Computed values

crystal; symmetry; system; functional; remark; result
surface reaction AlCl₃I* → AlCl₃* + I* over θ-CuAl₂(101) (Al/Cu termination); -; -; harmonic transition-state theory on RPBE//rev-vdW-DF2; -; "log10 of the forward rate constant in s⁻¹ (200 °C) 12.2; log10 of the forward rate constant in s⁻¹ (300 °C) 12.2; log10 of the forward rate constant in s⁻¹ (400 °C) 12.3; log10 of the backward rate constant in s⁻¹ (300 °C, per site at unit coverages) 4.3"
the gas-phase abstraction Cu(P(CH3)3)(acac) + H → Cu(P(CH2)(CH3)2)(acac) + H2; -; acac: acetylacetonate; PBE0-D3(BJ)//ωB97X-D3(BJ); the same calculation in ωB97M-V missed its lab check on activation energies; activation enthalpy at 298 K (from separated reactants, doublet path) 19.6 kJ/mol
rutile titanium dioxide; P4₂/mnm; Tc substituting for Ti (TcTi), net spin 2 μB at charge -1 and 3 μB at charge -2; HISS; "a lower electronic state was found; depends on the cell's size; the host also self-traps holes; such values missed their lab check"; vertical emission energy if radiative (hole capture at charge -2) 2.26 eV
amorphous ternary oxide containing gallium and zinc in a mole ratio of 1 to 1; -; "Zn atom (bonded to 4 O; 2.49 Å from the defect) (the higher in shift of 2 such) at interstitial H (charge +1; as a hydroxyl; nearest metals Zn at 2.4 Å, Zn at 2.5 Å, Zn at 2.5 Å, Ga at 3.0 Å and Zn at 3.0 Å)"; r2SCAN meta-GGA; "not checked against measurements; a learned potential made the glass; without the cell's charged background, about 0.2 eV higher per unit of positive charge; with the core hole its sign may differ"; "initial-state Zn 1s binding-energy shift (relative to its element's mean in the defect-free film) -0.09 eV; initial-state Zn 1s binding-energy shift (relative to the same atom without the defect) 0.47 eV"
antiparallel bilayer of CdI2-type ZnBr2 on SnS2 sliding from AbC AcB to AbC BaC stacking; -; sites lettered from the bottom, anions in capitals, strained to a common lattice; r2SCAN+rVV10; "not checked against measurements; the shear stress is rough"; peak interlayer shear stress (out of AbC AcB stacking) 265 MPa
monoclinic (P21/c) HfO2 with La on 6.25% of the cation sites and compensating vacancies on 1.56% of the O sites; -; clamped to the polar phase's (001) plane at +2% biaxial strain, in its own lowest orientation, one quasi-random Hf30La2O63 cell; r2SCAN meta-GGA; not checked against measurements; energy relative to the polar Pca21 film -58.7 meV per formula unit
AlAs (aluminum arsenide); -; C–H complex (C_{As}–Hᵢ), charge 0, C3v symmetry, local vibrational mode: the 9th highest of 9, 2-fold degenerate, in a phonon gap; r2SCAN meta-GGA; its lab check passed, but had no case like this; "harmonic wavenumber 248 cm-1; harmonic wavenumber (D in place of the defect's H) 244 cm-1; harmonic wavenumber (¹³C in place of ¹²C at the defect's C) 246 cm-1"
HfSiO4; I41/amd; Bi on Si's site; r2SCAN meta-GGA; -; "distance from the Bi atom to its nearest neighbour, O (charge -5) 2.40 Å; displacement of the Bi atom from the lattice site (charge -5) 1.04 Å"
cyclo[C(CH₃)CH(O)CHCHCH]* dissociating to (MeCp)* + O* on iridium(100); -; -; r2SCAN+rVV10//rev-vdW-DF2; the same calculation in rev-vdW-DF2 missed its lab check; activation barrier from the adsorbed reactant 0.77 eV
GaN (gallium nitride); -; Zn–vacancy complex (ZnGa–VN), net spin 1 μB at charge +1 and 0 μB at charge 0; DD-r2SCAN; "one charge is never the lowest (negative U); such values missed their lab check"; emission width at 0 K (electron capture at charge +1) 0.42 eV
Sn at the Σ7 (321)[-111] symmetric tilt grain boundary in bcc Mo; -; substituting for Mo, 1.08 solute atoms per nm²; r2SCAN meta-GGA; -; "shortest Sn-Mo distance 2.78 Å; Bader charge of the Sn solute -0.18 e; expansion normal to the boundary, relative to the clean one 0.04 Å"
clean (110)-oriented InAs surface; -; reaction InCl(g) → InCl* (adsorption of a growth species), 1.57 nm² cell; rev-vdW-DF2//r2SCAN+rVV10; not checked against measurements; adsorption energy (negative if bound) -1.26 eV
first transition state in the aqueous cleavage of the Si-O bond of Si(OH)3-OSi(NH2)3 (a cluster model of silicon oxynitride) by acid hydrolysis with H3O⁺; -; "3 further explicit waters, etchant at 1 mol/L, associative path; at this point: Si-O forms and 2 H transfers"; B3LYP-D4/C-PCM; -; "Si-O distance (bond to the leaving group) 1.691 Å; magnitude of the imaginary frequency 543 cm-1; Si-O distance (forming bond) 1.814 Å; angle between the forming bond and the bond to the leaving group 89 degrees"
the reaction cyclo[C(CH3)(SiH2)CHCHCHCH]* → cyclo[C(CH3)(SiH)CHCHCHCH]* + H* on Si-terminated ZrSi2(021) (axes c < a < b); -; -; harmonic transition-state theory on RPBE//rev-vdW-DF2; the barrier may be too low, as DFT didn't follow the whole path; "log10 of the forward rate constant in s⁻¹ (200 °C) 12.9; log10 of the forward rate constant in s⁻¹ (300 °C) 13.1; log10 of the forward rate constant in s⁻¹ (400 °C) 13.1; log10 of the backward rate constant in s⁻¹ (300 °C, per site at unit coverages) 10.5"
NiSi (nickel monosilicide); Pnma; interstitial Br (Brᵢ), most stable site, Br takes a site of Si and pushes that atom out, Br next to 6 Ni and 3 Si, one Si atom moved from its own site to a site of Ni, host Ni displaced off the lattice sites; r2SCAN meta-GGA; -; "vibrational energy ħω of Br in the fixed host (lowest of three modes) 17 meV; vibrational energy ħω of Br in the fixed host (middle of three modes) 18 meV; vibrational energy ħω of Br in the fixed host (highest of three modes) 21 meV"
N(CH₃)₂ ligand loss, Al(N(CH₃)₂)Cl₂* → AlCl₂* + N(CH₃)₂*, on the Al/Ru-terminated (110) face of RuAl; -; -; rev-vdW-DF2; this method puts whole depositions too far uphill; reaction energy (each species adsorbed separately) 0.57 eV
La_Hf substitutional defect in the TiN(111)/m-HfO₂(001)/TiN(111) heterostructure; -; 7.7 Å from the electrode's outer plane at interface 2, in the monoclinic HfO2, at a site bonded to 7 O, 6.3×10¹³ per cm²; r2SCAN meta-GGA; one site in one model; "number of Bader electrons that the electrode gains from the defect -0.06; length of the La atom's shortest bond, to O 2.250 Å; Bader charge of the La atom 2.15 e"
SiH₂Cl₂ on Pt(111) precovered with 0.25 ML O in fcc sites, (2×2) cell; -; coverage 0.94 per nm², intact; r2SCAN+rVV10; at best metastable, as a reacted form is lower in r2SCAN+rVV10; "net Bader charge on the adsorbate 0.12 e; work function change on adsorption -0.46 eV"
In in place of one Sc atom in the top plane of the Sc-terminated ScSi(010) surface; -; axes c < a < b, In relaxes off the site; BEEF-vdW on rescaled rev-vdW-DF2 geometries; "the same calculation in rev-vdW-DF2 missed its lab check on pure metals; run without spin, though it may be magnetic"; "substitution energy (In taken from gaseous InH3 minus 3/2 H2, Sc returned to solid Sc) -0.29 eV; segregation energy (from the like site 4.8 Å deep, negative if this site is favored) -1.14 eV"
a rearranged form of α-cristobalite SiO2(101) with NH2, after adsorbing 1.2 HCl per nm²; -; 1.63 nm² cell; r2SCAN+rVV10; the surface is metastable, as it has a lower form; "mean Bader charge (added H bonded to 1 N) 0.48 e; mean H-N bond length (added H bonded to 1 N) 1.049 Å"
C-type yttria; -; Ge–N complex (GeY–NO), in its lowest form at each charge; HSE06 hybrid DFT; "the supercell may bias an open shell's anisotropy; not checked against measurements"; "slope of the formation energy with tensile biaxial strain in the (001) plane (charge +1, Fermi level at the valence band top, minimum over orientations) 53 meV/%; slope of the formation energy with tensile biaxial strain in the (001) plane (charge +1, Fermi level at the valence band top, maximum over orientations) 114 meV/%; slope of the formation energy with tensile strain under uniaxial stress along [110] (charge +1, Fermi level at the valence band top, minimum over orientations) 2 meV/%; slope of the formation energy with tensile strain under uniaxial stress along [110] (charge +1, Fermi level at the valence band top, maximum over orientations) 64 meV/%"
MFM capacitor at V = 0 (film: Pca21 Hf₀.₅Zr₀.₅O₂ (001), both electrodes: TaN (111) with Ta termination); -; 8 cation planes thick, ordered alloy, rock-salt TaN strained to fit the film, abrupt single-domain model, polarization counted from cubic fluorite, with 1 O added for each outermost cation at its top interface, polarized toward the top interface; PBEsol on r2SCAN+rVV10 geometries; "not checked against measurements; an electrode reconstructed; an electrode reconstructed in the reference capacitor"; shift of the top interface's electron barrier from the stoichiometric interface's -0.96 eV
pristine NiAl(110); -; ordered monolayer of the amine C4H11N (R-NH2 → RNH2*, R = butyl), 4.33 molecules per nm², 1 per cell; BEEF-vdW on rev-vdW-DF2 geometries; "this kind of calculation missed its lab check; such changes were mostly too negative"; change in work function on coating -2.89 eV
a-InGaZnO (In:Ga:Zn = 1:3:2); -; "Zn atom (bonded to 4 O; 2.36 Å from the defect) at an O vacancy with one H 3.8 Å away (charge -1; as H on metal; the missing O was bonded to 3 Ga; the metals nearest to the vacant site are Ga at 1.4 Å, In at 2.1 Å, Zn at 2.4 Å, Ga at 3.3 Å and Ga at 3.4 Å)"; r2SCAN meta-GGA; "such values missed their lab check; a learned potential made the glass; metals trap two of the electrons, and in HSE06 such forms are almost never as stable as charge +1"; "quadrupole coupling C_Q of ⁶⁷Zn -18.3 MHz; field-gradient asymmetry η 0.54"
polar orthorhombic (Pca21) ZrO2 with Y on 12.5% of the cation sites and compensating vacancies on 3.12% of the O sites; -; (001) film at 0% biaxial strain, one quasi-random Zr28Y4O62 cell, single domain, axis 1 the long one and 3 along the polarization as counted from fluorite; r2SCAN meta-GGA; "not checked against measurements; a more distorted form of the stress-free polar phase is lower"; "piezoelectric constant e33 -0.84 C/m²; piezoelectric constant e31 -0.58 C/m²; piezoelectric constant e32 -1.18 C/m²; piezoelectric constant e15 -0.03 C/m²; piezoelectric constant e24 0.76 C/m²"
gas-phase protolysis Ru(CH2CHCH2)2(cod) + HCl → Ru(CH2CHCH2)(cod)Cl + CH3CHCH2; -; cod: 1,5-cyclooctadiene; ωB97X-D3(BJ); -; "transition-state entropy at 298 K and 1 bar (relative to the separated reactants, singlet path, step 1 of 2) -140.8 J/(mol K); zero-point contribution to the transition-state enthalpy (relative to the separated reactants, singlet path, step 1 of 2) 3.4 kJ/mol"
amorphous HfO₂ (6.7 OH per nm²) after substitution of Cl for OH at 6.7 per nm²; -; recoil ejection of HfCl4 from the surface, kick along the outward normal to the group HfCl4 as a whole with ligands that it shared with its neighbours, which has 2 Hf-O and 4 Cl-Hf bonds to the surface and whose Hf lies 2.37 Å below the highest atom, 1.19 nm² cell at 0 K, one trajectory after a recoil of 11.8 eV; r2SCAN molecular dynamics; a learned potential made the glass; "force pulling the HfCl4 back (at 20.04 fs) 6.39 eV/Å; force pulling the HfCl4 back (at 44.04 fs) 6.24 eV/Å; force pulling the HfCl4 back (at 74.04 fs) 3.50 eV/Å; force pulling the HfCl4 back (at 110.04 fs) 2.52 eV/Å; force pulling the HfCl4 back (at 158.04 fs) 1.65 eV/Å; force pulling the HfCl4 back (at 227.04 fs) 0.51 eV/Å"
Cd–Se bond scission in Cd(OH)(H₂O)₂-SeH, a molecular model of CdSe, via acidic hydrolysis with H₃O⁺ in water; -; 3 further explicit waters, etchant at 1 mol/L, hydrolysis; PBE0-D3(BJ)/SMD//B3LYP-D4; "this method missed its lab check; a structure keeps a stray imaginary mode; includes the metal's uptake of water; the metal may hold too few waters"; Gibbs energy of the transition state relative to the separated reactants (2 Cd-O bonds form and Cd-Se breaks, 25 °C) 6.6 kJ/mol
pristine Ta-terminated θ-TaN (0001) surface; -; ordered monolayer of the carboxylic acid C11H5F17O2 (R-COOH → RCOO* + ½ H2, R = 1H,1H,2H,2H-perfluorodecyl), 3.84 molecules per nm², 2 per cell; r2SCAN+rVV10 on rev-vdW-DF2 geometries; "this kind of calculation missed its lab check; such changes were mostly too negative; a carboxylate has bent over, and binds through its carbon too"; change in work function on coating -0.75 eV
m-zirconium dioxide; -; Cl–Ta complex (ClO–TaZr), charge +1, spin 1/2, on the O site with 3 Zr at a mean 2.09 Å, about C1 symmetry, nucleus: Cl with 1 Ta at 2.37 Å, 2 Zr at 2.45 to 2.61 Å and 3 O at 2.63 to 2.71 Å, part of the defect, 2.37 Å from the atom with the most spin; HSE06 hybrid DFT; "the isotropic part lacks core polarization; in a test radical the isotropic part was over 25% off the all-electron value"; "isotropic ³⁵Cl hyperfine coupling a -5.99 MHz; axial ³⁵Cl hyperfine coupling b (A∥ = a + 2b) 1.45 MHz"
monoclinic gallium(III) oxide; -; Si–Zn complex (SiGa–ZnGa), charge 0, on the Ga site with 4 O at 1.84 to 1.87 Å; r2SCAN meta-GGA; such values missed their lab check; "initial-state O 1s binding-energy shift from the perfect crystal (one atom 1.0 Å from the defect's centre) -0.07 eV; initial-state O 1s binding-energy shift from the perfect crystal (one atom 2.2 Å from the defect's centre, the lower in value of 2 sorts there) 0.05 eV; initial-state O 1s binding-energy shift from the perfect crystal (one atom 2.2 Å from the defect's centre, the higher in value of 2 sorts there) 0.37 eV; initial-state O 1s binding-energy shift from the perfect crystal (one atom 2.4 Å from the defect's centre) -0.63 eV; initial-state O 1s binding-energy shift from the perfect crystal (one atom 2.5 Å from the defect's centre) -0.42 eV; initial-state O 1s binding-energy shift from the perfect crystal (one atom 3.0 Å from the defect's centre, the lower in value of 2 sorts there) -0.06 eV"
cristobalite-like germanium diselenide; I-42d; N substituting for Se (NSe); HSE06 hybrid DFT; "a further charge may be stable; a lower state may be missing; not checked against measurements"; lowest stable charge -1 e